With DFT-r2SCAN, we obtain for a Ga atom (bonded to 5 O; 2.82 Å from the defect) at interstitial H (charge +1; as a hydroxyl; nearest metals Ga at 2.3 Å, Ga at 2.6 Å, Ga at 2.8 Å, Ga at 2.8 Å and Ga at 2.8 Å) in indium gallium oxide (amorphous, 1 In per 5 Ga) (remark: not checked against measurements; a learned potential made the glass; without the cell's charged background, about 0.2 eV higher per unit of positive charge; with the core hole its sign may differ) an initial-state Ga 1s binding-energy shift (relative to its element's mean in the defect-free film) of 0.22 eV and an initial-state Ga 1s binding-energy shift (relative to the same atom without the defect) of 0.08 eV.
With DFT-r2SCAN, we obtain for a Ga atom (bonded to 5 O; 3.57 Å from the defect) at an O vacancy (charge +2; the missing O was bonded to 2 Ga and 1 Zn; nearest metals Zn at 1.9 Å, Ga at 1.9 Å, Ga at 3.0 Å, Zn at 3.3 Å and Ga at 3.5 Å) in gallium zinc oxide (amorphous, 2 Ga per 1 Zn) (remark: not checked against measurements; a learned potential made the glass; without the cell's charged background, about 0.2 eV higher per unit of positive charge; with the core hole its sign may differ) an initial-state Ga 1s binding-energy shift (relative to its element's mean in the defect-free film) of 0.31 eV and an initial-state Ga 1s binding-energy shift (relative to the same atom without the defect) of 0.51 eV.
With DFT-r2SCAN, we obtain for a Ga atom (bonded to 4 O; 3.51 Å from the defect) at an O vacancy holding one H (charge -1; as H on metal; the missing O was bonded to 2 Ga and 1 Zn; nearest metals Ga at 1.3 Å, Ga at 1.7 Å, Zn at 2.1 Å, Ga at 3.0 Å and Ga at 3.5 Å) in amorphous oxide with a metal composition of In:Ga:Zn = 1:4:1 (remark: not checked against measurements; a learned potential made the glass; metals trap two of the electrons, and in HSE06 such forms are almost never as stable as charge +1; without the cell's charged background, about 0.2 eV higher per unit of positive charge; with the core hole its sign may differ) an initial-state Ga 1s binding-energy shift (relative to its element's mean in the defect-free film) of -0.03 eV and an initial-state Ga 1s binding-energy shift (relative to the same atom without the defect) of -0.07 eV.
Calculations on a Ga atom (bonded to 5 O; 3.61 Å from the defect) at an O vacancy with one H 3.0 Å away (charge -1; as H on metal; the missing O was bonded to 3 Ga; the metals nearest to the vacant site are Ga at 1.0 Å, Ga at 1.8 Å, Ga at 2.5 Å, Ga at 3.0 Å and Ga at 3.2 Å) in amorphous-phase Ga2O3 with DFT-r2SCAN (remark: not checked against measurements; a learned potential made the glass; metals trap two of the electrons; includes a lasting rearrangement of the glass; without the cell's charged background, about 0.2 eV higher per unit of positive charge; with the core hole its sign may differ) yield an initial-state Ga 1s binding-energy shift (relative to its element's mean in the defect-free film) of -0.14 eV and an initial-state Ga 1s binding-energy shift (relative to the same atom without the defect) of 0.09 eV.